| compound | symmetry | method | energy of formation [eV per atom] |
|---|---|---|---|
| LiCa2Pt2 | Immm | GGA-PBEsol | -0.78 |